Calculated properties

HSE06 predicts that the Mn$_\text{Ag}$ defect in Ag1 In1 Se2 in R$\bar{3}$m (1 in 7) (remark: doubtful: it includes the strain energy of another functional's geometry) has a substitutional energy of -1.52 eV.